corundum (Al2O3), Hf–Y complex (HfAl–YAl), charge-state-specific ground-state geometry; r²SCAN (remark: the supercell may bias an open shell's anisotropy; not checked against measurements); strain derivative of the formation energy in charge state 0 under tensile biaxial strain in the (001) plane -796 meV/%; formation energy change per unit tensile strain under [100] uniaxial stress, defect charge 0 -281 meV/%